With DFT-r2SCAN, we obtain for La<sub>2</sub>IrZnIn (P2<sub>1</sub>/m) a minimum Ir–Zn interatomic distance of 2.54 Å, a minimum Zn–In interatomic distance of 2.74 Å and a minimum La–Ir interatomic distance of 2.89 Å.
With DFT-r2SCAN, we obtain for Zr(SeO<sub>4</sub>)<sub>2</sub> (Pnma) a minimum Se–O interatomic distance of 1.59 Å and a minimum Zr–O interatomic distance of 2.06 Å.